(0001)-oriented α-Al2O3 with a hydroxylated surface, 15.3 bridge-bonded OH per nm², reaction O-H* + Si(OEt)4 → O-Si(OEt)3* + EtOH (first ligand exchange), 1.37 nm² supercell | r2SCAN+rVV10 | ZPE(adsorbed state before reaction) − ZPE(separated reactants) 0.00 eV | change in the reaction energy on including ZPE, for separated reactants going to separated products -0.03 eV
otherwise adsorbate-free GaN(10-10) surface, reaction AlCl3(g) + NH2* → NH(AlCl2)* + HCl(g) (exchange with a surface group; the two bonds swap partners) at a surface Ga atom, N-H at a neighbouring site, 1.32 nm² periodic surface cell | r2SCAN+rVV10 | ZPE(adsorbed state before reaction) − ZPE(separated reactants) 0.09 eV | change in the reaction energy on including ZPE, for separated reactants going to separated products -0.10 eV
clean Si(001)-2×1, reaction Si2H6(g) → Si2H5* + H* (dissociative adsorption; Si2H5 goes to the Sb atom and H to the Si atom) at the two atoms of one dimer (bare Si and bare Sb), 2.36 nm² cell | r2SCAN+rVV10 | ZPE(adsorbed state before reaction) − ZPE(separated reactants) 0.02 eV
bare beta-Si3N4(0001), etch step HBr(g) → Br (on 1 Si) + H (on 1 N) (HBr splitting its H-Br bond, starting over Si and N), 1.50 nm² supercell | r2SCAN+rVV10 (remark: the surface is metastable, as it has a lower form) | ZPE correction to E_ads before reaction 0.07 eV | reaction ZPE change, ΔZPE_rxn (product minus separated reactants) 0.18 eV
clean rhodium (111) surface, reaction Hf(NMe2)4 → Hf(NMe2)3* + NMe2* (dissociative adsorption), 0.99 nm² supercell | r2SCAN+rVV10 (remark: r2SCAN+rVV10's magnetism here may be an artefact) | ZPE(adsorbed state before reaction) − ZPE(separated reactants) 0.01 eV | difference in zero-point energy between the product and the separated reactants (product minus reactants) 0.00 eV
H-terminated Si(110) except at the reaction site, reaction SnH4(g) → SnH3* + H* (dissociative adsorption) at two top atoms that surface each other across a trough (bare Si and bare Si), 1.25 nm² supercell | r2SCAN+rVV10 | ZPE(adsorbed state before reaction) − ZPE(separated reactants) 0.01 eV | difference in zero-point energy between the product and the separated reactants (product minus reactants) 0.08 eV
clean Ge(001)-(2×1), reaction GeCl2(g) → GeCl2* (addition to dangling bonds; the Ge atom bridges the two sites) at neighbouring atoms of two dimers in one row (bare Ge and bare Ge), 2.56 nm² supercell | r2SCAN+rVV10 (remark: one of the step's bonds has already formed) | ZPE(adsorbed state before reaction) − ZPE(separated reactants) 0.02 eV
Si0.5Ge0.5(100) 2×1 with a single F bonded to each dimer atom, etch step F2(g) → F (on a further Ge) + F (on its neighbour Ge and a further Ge), with the surface's Ge-Ge parted (the first reaction of F2 near the Si-Ge back bond of (*Ge)(*Si)SiF2; once the site has reacted with 1 F2), initial bonded neighbors of one Si at the site: F 1.59 Å, F 1.59 Å, Si 2.34 Å, Ge 2.38 Å, 1.22 nm² slab cell | r2SCAN+rVV10 (remark: one random arrangement of the alloy) | ZPE correction to E_ads before reaction 0.03 eV | reaction ZPE change, ΔZPE_rxn (product minus separated reactants) 0.04 eV
α-quartz SiO2(10-10) with 7.6 vicinal silanols per nm², reaction O-H* + SiMe3(NMe2) → O-SiMe3* + HNMe2 (first ligand exchange), 1.31 nm² supercell | r2SCAN+rVV10 | ZPE(adsorbed state before reaction) − ZPE(separated reactants) -0.06 eV
β-ZrF4(100) with one added ZrF4 unit, ligand transfer F* + TiCl4 → Cl* + TiFCl3, which hands Cl to the added Zr atom (originally bonded to 6 F), 1.54 nm² cell | r2SCAN+rVV10 | ZPE correction to E_ads before reaction 0.04 eV | zero-point correction to ΔEr, non-interacting reactants to non-interacting products 0.00 eV
CuCl(110), ligand transfer Cl* + CF3COOH → CF3COO* + HCl, which hands CF3COO to a top Cu atom (originally bonded to 3 Cl), 1.60 nm² cell | r2SCAN+rVV10 (remark: the whole slab distorted, so it may not be the real surface) | ZPE correction to E_ads before reaction 0.01 eV
amorphous HfO2 with 6.7 F/nm², etch step *HfF4 + HCl(g) → *HfF4-Cl + H (on 1 O) (HCl splitting its H-Cl bond), reactant-state bonds at one Hf centre: r(Hf–O) = 1.96/2.03/2.03 Å, r(Hf–F) = 2.16/2.18/2.25/2.43 Å, cell area = 1.19 nm² | r2SCAN+rVV10 (remark: one patch of a glass that a learned potential made; one site of one small amorphous model; the surface is metastable, as it has a lower form) | ZPE correction to E_ads before reaction 0.05 eV
AlN(10-10) surface with one terminal Al-F bond per top-layer Al and one terminal N-H bond per top-layer N, etch step *AlF + HF(g) → *AlF-F + H (on 1 N) (HF splitting its H-F bond), cell area 0.93 nm² | r2SCAN+rVV10 | ΔE_ZPE of adsorption into the pre-reaction state 0.07 eV | ΔE_ZPE for forming the product from the separated reactants 0.10 eV
β-phase Ga2O3(010) surface after hydroxylation, with areal densities of 5.8 nm⁻² for terminal OH and 5.8 nm⁻² for bridging OH, reaction OH* + CF3COOH → O2CCF3* + H2O (surface group's replacement), 1.37 nm² supercell | r2SCAN+rVV10 | ZPE(adsorbed state before reaction) − ZPE(separated reactants) -0.03 eV | change in the reaction energy on including ZPE, for separated reactants going to separated products -0.09 eV
clean MgO(100), ligand transfer O* + NbF5 → O-NbF4* + F*, which hands F to a top Mg atom (originally bonded to 5 O), 1.41 nm² supercell | r2SCAN+rVV10 | ZPE correction to E_ads before reaction 0.03 eV | reaction ZPE change, ΔZPE_rxn (product minus separated reactants) 0.03 eV
hydroxylated monoclinic ZrO2(001), with 7.5 bridging OH per nm², etch step *Zr + *OH + HCl(g) → *Zr-Cl + H2O(g) (HCl turning OH into H2O), cell area 1.07 nm² | r2SCAN+rVV10 | ΔE_ZPE of adsorption into the pre-reaction state 0.05 eV | ZPVE term in ΔEr (sep. reactants → sep. products) 0.05 eV
clean IrO2(110), etch step Cl2(g) → 2 Cl (each on 1 Ir) (Cl2 breaking its Cl-Cl bond), 1.20 nm² supercell | r2SCAN+rVV10 | ZPE correction to E_ads before reaction 0.04 eV | reaction ZPE change, ΔZPE_rxn (product minus separated reactants) 0.06 eV
pristine (001) facet of anatase TiO2, etch step Br2(g) → Br and Br, at the surface (Br2 breaking its Br-Br bond), 1.28 nm² supercell | r2SCAN+rVV10 | ZPE correction to E_ads before reaction 0.01 eV
otherwise H-covered 4H-SiC(000-1), reaction C2H2(g) → C2H2* (addition to dangling bonds; one C atom bonds to each site) at two neighbouring top atoms (bare C and bare C), 0.98 nm² supercell | r2SCAN+rVV10 | ZPE(adsorbed state before reaction) − ZPE(separated reactants) 0.02 eV | difference in zero-point energy between the product and the separated reactants (product minus reactants) 0.19 eV
clean TiN(100), reaction MoF6 → MoF5* + F* (dissociative adsorption), 1.16 nm² supercell | r2SCAN+rVV10 (remark: its electronic state is in doubt) | ZPE(adsorbed state before reaction) − ZPE(separated reactants) 0.00 eV
hydroxylated hexagonal La2O3(0001) surface with 10.0 OH/nm², reaction O-Hf(NMe2)3* + H2O → O-Hf(NMe2)2(OH)* + HNMe2 (co-reactant's ligand exchange; following O-H* + Hf(NMe2)4 → O-Hf(NMe2)3* + HNMe2; the grafted Hf is bonded to one O and two OH of the surface), 1.20 nm² supercell | r2SCAN+rVV10 | ZPE(adsorbed state before reaction) − ZPE(separated reactants) 0.08 eV | change in the reaction energy on including ZPE, for separated reactants going to separated products 0.08 eV
LaF3(0001), ligand transfer F* + SiCl4 → Cl* + SiFCl3, which hands Cl to a top La atom (originally bonded to 9 F; already with 1 Cl in place of as many F), 1.33 nm² supercell | r2SCAN+rVV10 | ZPE correction to E_ads before reaction 0.02 eV
amorphous InGaZnO4 with 6.9 OH per nm², etch step *Ga + *OH + HCl(g) → *Ga-Cl + H2O(g) (HCl turning OH into H2O, with its Cl going to Ga), 1.16 nm² cell | r2SCAN+rVV10 (remark: one patch of a glass that a learned potential made; the surface is metastable, as it has a lower form) | ZPE correction to E_ads before reaction 0.05 eV | zero-point correction to ΔEr, non-interacting reactants to non-interacting products 0.05 eV
Si(001)-2×1 with H background coverage around the reaction site and one Ga surface atom at the nearest like site not bonded to that site, reaction Ge2H6(g) → GeH3* + GeH3* (dissociative adsorption) at the two atoms of one dimer (bare Si and bare Si), Ga site unoccupied by H, 2.36 nm² periodic cell | r2SCAN+rVV10 | ZPE(adsorbed state before reaction) − ZPE(separated reactants) -0.01 eV | difference in zero-point energy between the product and the separated reactants (product minus reactants) 0.03 eV